Calculations on an N atom (in ClH4HfN2; bonded to 2 H and Hf; one of 2 alike) of the adsorbed product of the step N-HfCl2(NH2)* + NH3 → N-HfCl(NH2)2* + HCl (earlier: HfCl4 binds at N-H and loses Cl as HCl, then NH3 replaces the grafted group's Cl with NH2, releasing HCl) on β-Si<sub>3</sub>N<sub>4</sub>(0001) surface with 6.0 NH<sub>2</sub> and 6.0 NH groups per nm² (adsorption density 0.67 nm⁻²) with PBEsol ΔSCF on r2SCAN+rVV10 geometries (remark: its lab check passed, but had no case like this; the product may have lower forms) yield a core-level N 1s binding energy (from the vacuum level of the adsorbate-free surface, calibrated to one measured line) of 400.89 eV and a core-level N 1s binding-energy shift (relative to the substrate's own line) of 0.34 eV.

With PBEsol ΔSCF on r2SCAN+rVV10 geometries, we obtain for an N atom (in C6H16NSi; bonded to 2 C and Si) of reacted SiH3(NiPr2) (split into C6H16NSi (on O) and H (on Si)) on dried amorphous SiO2, with strained, exposed Si and 1.4 free OH per nm² (coverage 0.69 per nm²) (remark: its lab check passed, but had no case like this; one small patch, and a learned potential made the glass; the surface is metastable, as it has a lower form; other products may be lower) a core-level N 1s binding energy (from the vacuum level of the adsorbate-free surface, calibrated to one measured line) of 403.68 eV.